DFT (r2SCAN) predicts that the (01-12) surface of La2IrCu3 (R-3m) has a surface energy γ of 1.0 J m-2.